cubic InY$_2$Mg (Fm-3m) was studied in DFT (LDA), where its single-crystal elastic constant C44 equals 59.07 GPa and its polycrystalline Poisson's ratio ν (Hill average) equals 0.281.

tetragonal Zr$_2$Si (I4/mcm) ((001) biaxial strain, ε = +0.8%) was studied in DFT-PBEsol, where its density of states within about 0.2 eV of the Fermi energy equals 0.495 states/eV per atom, its E(ε) − E(0) equals 1.859 meV per atom and its average in-plane normal stress (+ tensile, − compressive) equals 2.070 GPa.

monoclinic LiHSe (Cc) (+0.8% uniaxial strain parallel to [001]) was studied in PET-OMat-S (machine-learned potential), where its lowest ω$_{opt}$(Γ) (< 0 if imaginary) equals 71.85 1/cm.

cubic MoWV$_2$ (Fm-3m) (at 3 gigapascals) was studied in DFT-PBEsol, where its lowest ω$_{opt}$(Γ) (< 0 if imaginary) equals 199.6 1/cm.